Computed values

formula  theory  remark  result
amorphous aluminum hafnium silicon zirconium oxynitride (Al$_{0.48}$Hf$_{0.42}$Si$_{0.05}$Zr$_{0.05}$O$_{1.012}$N$_{0.499}$)  r²SCAN with HSE06's shift  a learned potential made the glass  calculated optical gap E$_{opt}$ from Tauc extrapolation 3.93 eV; refractive index at a wavelength of 633 nm 2.098
a-Hf$_{0.37}$La$_{0.31}$Al$_{0.25}$Si$_{0.07}$O$_{x}$  r2SCAN  a learned potential made the glass  static dielectric constant ε$_{0}$ 16.3
a-In$_{0.95}$Ge$_{0.05}$O$_{x}$  r²SCAN+rVV10  a learned potential made the glass  density 6.784 g/cc; modulus of elasticity in tension 108 GPa; mean coordination of the cations 5.57; mean bond length 2.146 angstrom; formation energy per atom (E$_{form}$) -1.77 eV/atom
amorphous Ti81Hf19 oxide  r²SCAN with HSE06's shift  a learned potential made the glass  calculated optical gap E$_{opt}$ from Tauc extrapolation 4.02 eV; refractive index at a wavelength of 633 nm 2.381
amorphous silicon magnesium oxynitride (Si$_{0.91}$Mg$_{0.09}$O$_{0.995}$N$_{0.61}$)  r2SCAN  a learned potential made the glass  static dielectric constant ε$_{0}$ 6.24
a-Sb$_{0.56}$Te$_{0.44}$  r²SCAN+rVV10  a learned potential made the glass  density 5.978 g/cc; modulus of elasticity in tension 23.4 GPa; average coordination number 2.78; mean bond length 2.902 angstrom; formation energy per atom (E$_{form}$) 0.0426 eV/atom
a-Se$_{0.76}$As$_{0.24}$  HSE06  a learned potential made the glass  calculated band gap E$_{g}$ excluding band-tail states 2.17 eV
Fe$_{0.67}$Nb$_{0.2}$Co$_{0.13}$ amorphous alloy  r2SCAN  a learned potential made the glass  density 8.121 g/cc; average coordination number 12.7; mean bond length 2.660 angstrom; formation energy per atom (E$_{form}$) 0.110 eV/atom
a-Hf$_{0.73}$Al$_{0.21}$Nb$_{0.06}$O$_{x}$  r2SCAN  a learned potential made the glass  static dielectric constant ε$_{0}$ 18.4
amorphous P11Se89  r²SCAN with HSE06's shift  a learned potential made the glass; this method failed a lab check: Tauc gap, between like materials  calculated optical gap E$_{opt}$ from Tauc extrapolation 1.55 eV
a-Mg$_{0.5}$Al$_{0.45}$Si$_{0.05}$O$_{x}$  a learned potential  -  density 2.891 g/cc; number density (ρ$_{N}$) 85.92 atoms/nm³; average cation CN 4.54
amorphous silicon aluminum zirconium oxynitride (Si$_{0.81}$Al$_{0.12}$Zr$_{0.07}$O$_{0.496}$N$_{0.963}$)  r²SCAN+rVV10  a learned potential made the glass  density 3.145 g/cc; modulus of elasticity in tension 187 GPa; mean coordination of the cations 4.14; mean bond length 1.773 angstrom; formation energy per atom (E$_{form}$) -1.71 eV/atom
a-Al$_{0.67}$B$_{0.2}$Si$_{0.13}$O$_{x}$  r²SCAN with HSE06's shift  a learned potential made the glass  calculated optical gap E$_{opt}$ from Tauc extrapolation 6.11 eV; refractive index at a wavelength of 633 nm 1.613
a-Si$_{0.52}$La$_{0.25}$Zr$_{0.23}$O$_{x}$  r²SCAN with HSE06's shift  a learned potential made the glass  calculated optical gap E$_{opt}$ from Tauc extrapolation 5.89 eV; refractive index at a wavelength of 633 nm 1.797
a-Sn$_{0.57}$Zn$_{0.22}$Si$_{0.21}$O$_{x}$  r2SCAN  a learned potential made the glass  static dielectric constant ε$_{0}$ 10.9
amorphous silicon aluminum yttrium oxynitride (Si$_{0.6}$Al$_{0.35}$Y$_{0.05}$O$_{0.79}$N$_{0.673}$)  r²SCAN with HSE06's shift  a learned potential made the glass  calculated optical gap E$_{opt}$ from Tauc extrapolation 5.16 eV; refractive index at a wavelength of 633 nm 1.817